{"formula": "orthorhombic MnCo2B3", "sg": "Pnma", "xc": "r²SCAN", "formation energy [eV/atom]": -0.30}
{"formula": "hexagonal KAgTe", "sg": "P6_3/mmc", "xc": "r2SCAN+rVV10", "formation energy [eV/atom]": -0.74}
{"formula": "rhombohedral Ca8NiP", "sg": "R3m", "xc": "r²SCAN", "formation energy [eV/atom]": -0.26}
{"formula": "cubic NaCu3Nb4O12", "sg": "Im-3", "xc": "r²SCAN", "formation energy [eV/atom]": -2.26}
{"formula": "triclinic Ru2Br3Cl12", "sg": "P-1", "xc": "r2SCAN+rVV10", "formation energy [eV/atom]": -0.49}
{"formula": "monoclinic MnAg2Au2", "sg": "C2/m", "xc": "PBE", "formation energy [eV/atom]": -0.02}
{"formula": "monoclinic Sc2Zr5O13", "sg": "Cm", "xc": "PBE", "formation energy [eV/atom]": -3.40}
{"formula": "HgFePt2O6", "sg": "Cmmm", "xc": "r2SCAN+U", "formation energy [eV/atom]": -0.74}
{"formula": "trigonal RbAgMnF7", "sg": "P-31c", "xc": "r2SCAN+U", "formation energy [eV/atom]": -2.29}
{"formula": "Sr2Nb3O9", "sg": "P4/mmm", "xc": "r²SCAN", "formation energy [eV/atom]": -3.12}
{"formula": "orthorhombic Lu3TaO7", "sg": "Amm2", "xc": "r²SCAN", "formation energy [eV/atom]": -3.62}
{"formula": "trigonal Sn2GeBr5", "sg": "P-3m1", "xc": "r2SCAN+rVV10", "formation energy [eV/atom]": -0.68}
{"formula": "cubic LuIn3", "sg": "Pm-3m", "xc": "PBE", "formation energy [eV/atom]": -0.32}
{"formula": "rhombohedral Lu3O4F", "sg": "R-3m", "xc": "PBE", "formation energy [eV/atom]": -3.48}
{"formula": "orthorhombic lanthanum dioxycarbonate", "sg": "Ama2", "xc": "r²SCAN", "formation energy [eV/atom]": -3.03}
{"formula": "orthorhombic RbGa4As2", "sg": "Cmce", "xc": "r2SCAN+rVV10", "formation energy [eV/atom]": -0.32}